Task: estimate the r2SCAN result for ordered Cd0.75Zn0.25O (space group Pmn21).
Answer: modulus of rigidity 21 GPa and Young's modulus (Y) 59 GPa

Q: What does r2SCAN+rVV10 give for Ge3F8 (space group P21/c)?
A: The modulus of rigidity is 19 GPa and the Young's modulus (Y) is 47 GPa.

Task: estimate the r2SCAN+rVV10 result for rock-salt ScSb.
Answer: modulus of rigidity 42 GPa and Young's modulus (Y) 106 GPa

Task: estimate the r2SCAN+U result for TiO2 (space group Imma).
Answer: modulus of rigidity 32 GPa and Young's modulus (Y) 90 GPa
In experiments on TiO2 (rutile, P42/mnm), the shear modulus is 113.1 GPa and the Young's modulus is 284.2 GPa (polycrystal, 298 K).

Q: What does r2SCAN give for RhTaO4 (space group Cmm2)?
A: The modulus of rigidity is 92 GPa and the Young's modulus (Y) is 246 GPa.

Q: What does r2SCAN+U give for Sr8Fe7WO24 (space group Pm-3m)?
A: The modulus of rigidity is 100 GPa and the Young's modulus (Y) is 249 GPa.

Q: What does PBEsol give for WPtAg (space group P4/nmm)?
A: The modulus of rigidity is 79 GPa and the Young's modulus (Y) is 212 GPa.

Q: What does r2SCAN+U give for LiNbO3-type PbNiO3?
A: The modulus of rigidity is 69 GPa and the Young's modulus (Y) is 180 GPa.

Q: What does r2SCAN give for B33 HfNi (space group Cmcm)?
A: The modulus of rigidity is 35 GPa and the Young's modulus (Y) is 98 GPa.

Task: estimate the r2SCAN result for Zr2CS (space group R-3m).
Answer: modulus of rigidity 102 GPa and Young's modulus (Y) 253 GPa

Q: What does r2SCAN give for PtAg2 (space group P-3m1)?
A: The modulus of rigidity is 49 GPa and the Young's modulus (Y) is 133 GPa.

Q: What does r2SCAN give for Li2BeO2 (space group P21/c)?
A: The modulus of rigidity is 57 GPa and the Young's modulus (Y) is 140 GPa.

Task: estimate the r2SCAN+rVV10 result for Sr2Ca2Be3(SO4)F12 (space group P1).
Answer: modulus of rigidity 37 GPa and Young's modulus (Y) 95 GPa

Task: estimate the r2SCAN+rVV10 result for ZrBS (space group Cmcm).
Answer: modulus of rigidity 61 GPa and Young's modulus (Y) 143 GPa

Task: estimate the r2SCAN result for Ce4NiSb4 (space group I-42m).
Answer: modulus of rigidity 35 GPa and Young's modulus (Y) 86 GPa

Q: What does r2SCAN give for ordered Li4Sr1.5Ca1.5Si2N6 (space group P1)?
A: The modulus of rigidity is 61 GPa and the Young's modulus (Y) is 144 GPa.

Task: estimate the r2SCAN result for Li3Fe4Ir8Si (space group Pm-3m).
Answer: modulus of rigidity 116 GPa and Young's modulus (Y) 298 GPa

Q: What does r2SCAN+rVV10 give for HfGeTe (space group P4/nmm)?
A: The modulus of rigidity is 65 GPa and the Young's modulus (Y) is 160 GPa.

Q: What does r2SCAN give for La2Cu2In (space group P4/mbm)?
A: The modulus of rigidity is 21 GPa and the Young's modulus (Y) is 57 GPa.

Task: estimate the r2SCAN result for Sm9Si2As8 (space group R-3m).
Answer: modulus of rigidity 51 GPa and Young's modulus (Y) 126 GPa

Q: What does r2SCAN give for HfMo8Al (space group C2/m)?
A: The modulus of rigidity is 93 GPa and the Young's modulus (Y) is 245 GPa.

Q: What does r2SCAN give for ScPt2In (space group P63/mmc)?
A: The modulus of rigidity is 38 GPa and the Young's modulus (Y) is 104 GPa.

Task: estimate the r2SCAN result for K5InMo4O16 (space group C2/c).
Answer: modulus of rigidity 19 GPa and Young's modulus (Y) 49 GPa

Q: What does r2SCAN give for BaTi12Tc10Bi2 (space group P4/mmm)?
A: The modulus of rigidity is 54 GPa and the Young's modulus (Y) is 141 GPa.